First-principles data

Calculations on an As atom (bonded to 1 Ga at 2.49 Å, 1 As at 2.50 Å and 1 In at 2.63 Å; 0.0 Å from the defect's centre; 1.0 Å into the In0.5Ga0.5As from the interface) at an As dangling bond (backed by one As, one Ga and one In) (charge -1; 1.0 Å into the In0.5Ga0.5As from the interface) in a stack of Al₂O₃/In₀.₅Ga₀.₅As(001) stack (As-terminated substrate) with HSE06 ΔSCF (remark: atoms' shifts narrowly missed their lab check; one small model of the interface; the alloy is an ordered stand-in) yield an As 3d BE shift vs. the same atom without the defect of -1.24 eV.
Calculations on the Si-H pair (Si_Ga–Hᵢ) in zinc-blende GaAs (space group F4̄3m, No. 216) (charge 0, atom: As with 3 Ga at 2.46 Å and 1 Si at 2.80 Å, 2.8 Å from the defect) with HSE06 ΔSCF on r2SCAN geometries (remark: such values missed their lab check; one k-point can split like atoms by about 0.3 eV) yield an As 3d XPS chemical shift relative to the defect-free host of -0.30 eV.
With HSE06 ΔSCF on r2SCAN geometries, we obtain for As on Si's site next to interstitial O in α-quartz SiO2 (space group P3221) (charge +1, atom: As with 4 O at 1.67 to 1.73 Å, part of the defect) (remark: such values missed their lab check) an As 3d core-level binding energy shift relative to substitutional As on the Si site in charge state +1 of -0.09 eV.
With HSE06 ΔSCF on r2SCAN geometries, we obtain for Ti replacing B in cubic BAs (charge +1, atom: As with 3 B at 2.03 to 2.11 Å and 1 Ti at 2.33 Å, 2.3 Å from the defect) (remark: such values missed their lab check) an As 3d XPS chemical shift relative to the defect-free host of 0.01 eV.
With r2SCAN ΔSCF, we obtain for the Si-H pair (Si_Ga–Hᵢ) in CuAu-I ordered InGaAs₂ (In and Ga in alternate (001) planes (the real alloy is mostly random), charge 0, atom: As with 1 Ga at 2.47 Å, 2 In at 2.62 Å and 1 Si at 2.95 Å, 2.9 Å from the defect) (remark: such values missed their lab check; one k-point can split like atoms by about 0.3 eV) an As 3d XPS chemical shift relative to the defect-free host of -0.33 eV, an initial-state contribution to the As 3d core-level shift relative to the perfect crystal of -0.25 eV and a ΔEB(As 3d) due to final-state effects (vs. the pristine host) of -0.08 eV.
With r2SCAN ΔSCF, we obtain for As on Ge's site next to interstitial H in rutile GeO2 (space group P42/mnm) (charge 0, atom: As with 6 O at 1.86 to 2.31 Å, part of the defect) (remark: such values missed their lab check) an As 3d core-level binding energy shift relative to substitutional As on the Ge site in charge state +1 of -2.39 eV, an As 3d initial-state CLS vs. As_Ge (q = +1) of -2.81 eV and a core-hole screening contribution to the As 3d binding-energy shift with respect to substitutional As_Ge with charge +1 of 0.42 eV.
With HSE06 ΔSCF on r2SCAN geometries, we obtain for the As-O pair (As_Si–Oᵢ) in 4H-SiC (4H polytype, charge -1, on the Si site with 4 C at 1.88 to 1.89 Å, atom: As with 4 C at 1.94 Å, part of the defect) (remark: such values missed their lab check) an As 3d core-level binding energy shift relative to substitutional As on the Si site in charge state +1 of -0.82 eV.
With r2SCAN ΔSCF, we obtain for the As-As pair (As_Ge–As_Ge) in Ge-I (at the measured lattice, charge 0, atom: As with 3 Ge at 2.42 Å, part of the defect) (remark: such values missed their lab check; one k-point can split like atoms by about 0.3 eV) an As 3d core-level binding energy shift relative to substitutional As on the Ge site in charge state +1 of -1.24 eV, an As 3d initial-state CLS vs. As_Ge (q = +1) of -1.16 eV and a core-hole screening contribution to the As 3d binding-energy shift with respect to substitutional As_Ge with charge +1 of -0.08 eV.
With r2SCAN ΔSCF, we obtain for As replacing O in m-HfO₂ (charge +1, on the O site with 3 Hf at 2.04 to 2.14 Å, atom: As with 2 O at 1.98 to 2.49 Å and 3 Hf at 2.50 to 2.61 Å, part of the defect) (remark: such values missed their lab check) an As 3d core-level binding energy shift relative to substitutional As on the Hf site in charge state +1 of -4.16 eV, an As 3d initial-state CLS vs. As_Hf (q = +1) of -4.17 eV and a core-hole screening contribution to the As 3d binding-energy shift with respect to substitutional As_Hf with charge +1 of 0.01 eV.
With r2SCAN ΔSCF, we obtain for the As-C pair (As_Si–Cᵢ) in c-Si (charge +1, atom: As with 4 Si at 2.39 to 2.42 Å, part of the defect) (remark: such values missed their lab check; one k-point can split like atoms by about 0.3 eV) an As 3d core-level binding energy shift relative to substitutional As on the Si site in charge state +1 of -0.27 eV, an As 3d initial-state CLS vs. As_Si (q = +1) of -0.26 eV and a core-hole screening contribution to the As 3d binding-energy shift with respect to substitutional As_Si with charge +1 of -0.01 eV.
With PBEsol ΔSCF on r2SCAN geometries, we obtain for As on N's site next to F on N's site in wurtzite GaN (space group P63mc) (charge +2, atom: As with 4 Ga at 2.23 to 2.28 Å, part of the defect) (remark: such values missed their lab check) an As 3d core-level binding energy shift relative to substitutional As on the Ga site in charge state +2 of -3.76 eV.
With HSE06 ΔSCF on r2SCAN geometries, we obtain for a vacancy of As in zinc-blende AlAs (space group F-43m) (charge -1, atom: As with 4 Al at 2.44 to 2.48 Å, 4.0 Å from the defect) (remark: such values missed their lab check) an As 3d XPS chemical shift relative to the defect-free host of -0.44 eV.